First-principles data

orthorhombic Sr$_{3}$VN$_{3}$ (strontium vanadium nitride) (space group #63), neutral N vacancy defect (Va$_\text{N}$) (site 1 of 2), 28-atom cell; DFT (r2SCAN); net spin moment of the cell 1 μB
Fe3Al (space group P4/mmm); DFT (LDA); density of states within about 0.4 eV of the Fermi level 0.895 states/eV per atom; spin polarisation near the Fermi level -38.79 %; largest spin moment on one atom 2.511 μB; vs experimental value: Fe3Al (D03, Fm-3m): ordered moment 2.14 μB (for Fe, the other Fe site, not Fe1)
orthorhombic HfAl$_{2}$Ga intermetallic (space group #22); DFT-PBEsol (remark: doubtful); extinction coefficient at 589 nm 2.303
YPd2Si2 (space group I4/mmm), (100) surface, 10.2 Å film; SevenNet-0 (machine-learned potential); surface energy 1.16 J/m2
cubic Ca$_{3}$MgN (calcium magnesium nitride) (space group #221), P at the N position (P$_\text{N}$), 1 in 7; SOGGA; density of states within about 0.4 eV of the Fermi level 0.691 states/eV per atom
rhombohedral LaRu$_{2}$NiGa$_{4}$ intermetallic (space group #166); hybrid DFT (HSE06); theoretical band gap 0.00 eV
MgLaNS (space group Pmc21); DFT-PBEsol; volume 19.3 Å³/atom
orthorhombic Nb$_{12}$Al$_{3}$Sn intermetallic (space group #47), neutral Nb vacancy defect (Vac$_\text{Nb}$) (site 2 of 5), 32-atom cell; hybrid DFT (HSE06); density of states within about 0.4 eV of the Fermi level 0.851 states/eV per atom
Sc2Pt4AlSi (space group Amm2), (010) surface, 5.3 Å film; hybrid DFT (HSE06); work function 4.07 eV
orthorhombic K$_{2}$PdS$_{2}$ (potassium palladium sulfide) (space group #36), neutral S vacancy defect (Vac$_\text{S}$) (site 1 of 2), 30-atom cell, from the pure elements; PET-MAD-S 1.6 (machine-learned potential); defect formation energy 2.94 eV
BeZnTe2 (space group Cm), (010) surface, 4.1 Å film; PBEsol+D3(BJ); electron affinity 2.71 eV
2H-tungsten ditelluride, Ru at the W position (Ru$_\text{W}$), 12.5% Ru; PBEsol+DMFT; largest lasting moment of a d shell in the paramagnet 0.000 μB; largest instantaneous moment of a d shell 1.385 μB
monoclinic BaCaPdO$_{3}$ (barium calcium palladium oxide) (space group #15); vdW-DF-cx (remark: doubtful: the cell and its end members may not have kept one structure); energy of mixing from Ba2PdO3 and Ca2PdO3 in the Immm structure 78.29 meV/atom
Sn2PtSe6 (space group R-3), sheet, 2 layers; DFT (LDA); mean electron mass 0.81 m_e
trigonal CsScMnBr$_{6}$ (cesium scandium manganese bromide) (space group #149), (11$\bar{2}$0)-oriented surface, 10.2 Å film; DFT-PBEsol; net moment 0.56 μB/atom
TiIrAl$_{2}$ intermetallic, slab cut parallel to the (100) plane, about 8 Å thick, with Pt for the outermost Al; DFT (LDA); density of states within about 0.2 eV of the Fermi level 0.542 states/eV per atom